First-principles data

PET-OMat-S (machine-learned potential) predicts that Ge substituting for Si in Ba2PtSi (space group Amm2) (1 in 8) has a substitution energy of -0.15 eV. DFT-PBEsol predicts that a Cd$_{\mathrm{Sb}}$ center in AmSb (americium monoantimonide) (space group R$\bar{3}$m) (1 in 14) (remark: doubtful) has a substitution energy of 1.97 eV. PET-OMat-S (machine-learned potential) gives C_B in CuRh5Sc2B2 (space group P4/mbm, no. 127) (1/8 substitution) a substitution energy of 1.74 eV. PET-OMAD-S (machine-learned potential) predicts that a Ge$_{\mathrm{As}}$ center (site 2 of 2) in In$_{4}$P$_{2}$AsSb (space group Cm) (1 in 6) has a substitution energy of 0.94 eV. DFT-r2SCAN predicts that a Te$_{\mathrm{Cl}}$ center (site 1 of 2) in Zr$_{6}$NiCl$_{15}$ (space group Im$\bar{3}$m) (1 in 30) has a substitution energy of 1.98 eV. WC gives a Cd$_{\mathrm{Bi}}$ center in dreyerite (bismuth vanadium tetraoxide) (1 in 6) (remark: doubtful: it includes the strain energy of another functional's geometry) a substitution energy of 2.61 eV. DFT-HSE06 gives V substituting for Mo (site 2 of 3) in Ti2Mo5 (space group R-3m) (1 in 20) (remark: doubtful: it includes the strain energy of another functional's geometry) a substitution energy of 0.20 eV. r2SCAN+rVV10 predicts that an As$_{\mathrm{Al}}$ center (next to 2 Al and 10 Pt) in Pt$_{5}$Al$_{3}$ (space group Pbam) (1 in 12) has a substitution energy of 3.03 eV. DFT-r2SCAN predicts that an Al$_{\mathrm{Ge}}$ center in Sc$_{8}$Ge$_{3}$BiTe$_{4}$ (space group R$\bar{3}$m) (1 in 6) has a substitution energy of 2.17 eV. DFT-PBEsol predicts that a S$_{\mathrm{As}}$ center in BaCu$_{4}$As$_{2}$ (space group R$\bar{3}$m) (1 in 8) has a substitution energy of -0.37 eV. DFT (LDA) predicts that a Sb$_{\mathrm{Sn}}$ center in SrSnGeO$_{5}$ (space group C2/c) (1 in 4) (remark: doubtful: it includes the strain energy of another functional's geometry) has a substitution energy of 1.77 eV. DFT-HSE06 gives a Ti$_{\mathrm{Ta}}$ center (site 3 of 3) in Ta$_{3}$NbMo$_{4}$ (space group P4/mmm) (1 in 12) a substitution energy of 0.56 eV. DFT-PBEsol predicts that a Fe$_{\mathrm{Ni}}$ center in MnRh$_{4}$NiGa$_{2}$ (space group P4/mmm) (1 in 4) has a substitution energy of -0.46 eV. DFT (LDA) predicts that O substituting for S (2-fold site) in PdGeS2Se (space group C2/m) (1 in 12) (remark: doubtful: it includes the strain energy of another functional's geometry) has a substitution energy of -1.72 eV. DFT-PBEsol predicts that a Cd$_{\mathrm{Pd}}$ center in B2 PdAl (space group Pm$\bar{3}$m) (1 in 16) (remark: doubtful) has a substitution energy of 2.29 eV. PBEsol+D3(BJ) predicts that a Pb$_{\mathrm{P}}$ center in Mg$_{2}$PN$_{3}$ (space group Cmc2$_{1}$) (1 in 8) (remark: doubtful: it includes the strain energy of another functional's geometry) has a substitution energy of 8.12 eV. r2SCAN+rVV10 predicts that a Cr$_{\mathrm{Co}}$ center in CoPtF$_{6}$ (space group R$\bar{3}$) (1 in 4) has a substitution energy of -2.14 eV. DFT-PBEsol predicts that an In$_{\mathrm{Zn}}$ center (next to 2 Pt and 1 Zn) in Y$_{2}$PtZn$_{3}$ (space group Pmm2) (1 in 24) has a substitution energy of 0.21 eV. r2SCAN+SOC gives a Nb$_{\mathrm{Hf}}$ center (6-fold site) in Ti2Ni-type Hf$_{2}$Rh (1 in 16) (remark: doubtful: it includes the strain energy of another functional's geometry) a substitution energy of 0.70 eV. DFT-r2SCAN predicts that an Au$_{\mathrm{Pt}}$ center (site 1 of 3) in Pt$_{5}$Ni$_{3}$Cu$_{8}$ (space group C2/m) (1 in 15) has a substitution energy of 0.53 eV. WC gives a Pt$_{\mathrm{Pb}}$ center (site 2 of 2) in Pb$_{3}$O$_{4}$ (trilead tetraoxide) (space group Pbam) (1 in 12) (remark: doubtful: it includes the strain energy of another functional's geometry) a substitution energy of 2.42 eV. r2SCAN+D3(BJ) gives a Ge$_{\mathrm{Al}}$ center in ScIn$_{2}$AlN$_{4}$ (space group P2/m) (1 in 4) (remark: doubtful: it includes the strain energy of another functional's geometry) a substitution energy of 3.74 eV. DFT-HSE06 gives a Sc$_{\mathrm{Zr}}$ center in ZrMo$_{2}$O$_{8}$ (zirconium(IV) molybdate) (space group C2/c) (1 in 4) (remark: doubtful: it includes the strain energy of another functional's geometry) a substitution energy of 3.66 eV. mBEEF predicts that Ge substituting for Ga in GaAl2BAs4 (space group R3m) (1 in 4) (remark: doubtful) has a substitution energy of 1.56 eV. DFT (LDA) predicts that Cd substituting for Ga (site 1 of 4) in InGa4BP6 (space group P1) (1 in 8) (remark: doubtful: it includes the strain energy of another functional's geometry) has a substitution energy of 1.10 eV. DFT-PBEsol predicts that Mg substituting for V in NbVO5 (space group Pnma) (1 in 4) has a substitution energy of 7.30 eV. DFT-PBEsol gives Ti substituting for Sc in Sc3C2 (space group R-3c) (1 in 18) a substitution energy of -0.13 eV. rVV10 gives a P$_{\mathrm{S}}$ center in SnS$_{2}$ (stannic sulfide) (space group C2/m) (1 in 24) a substitution energy of 1.71 eV. DFT-HSE06 predicts that an In$_{\mathrm{Ag}}$ center in Sr$_{7}$Ag$_{3}$ (space group P6$_{3}$mc) (1 in 12) has a substitution energy of -0.28 eV. DFT-HSE06 predicts that a Hg$_{\mathrm{Al}}$ center (site 1 of 3) in WAl$_{5}$ (space group P6$_{3}$22) (1 in 30) has a substitution energy of 1.85 eV. SevenNet-l3i5 (machine-learned potential) predicts that an Au$_{\mathrm{Si}}$ center in Mn5Si3-type Y$_{5}$Si$_{3}$ (1 in 12) has a substitution energy of 0.10 eV. DFT-HSE06 predicts that a Ca$_{\mathrm{K}}$ center in K$_{2}$AuBr$_{4}$ (space group P4/mmm) (1 in 8) has a substitution energy of -1.70 eV.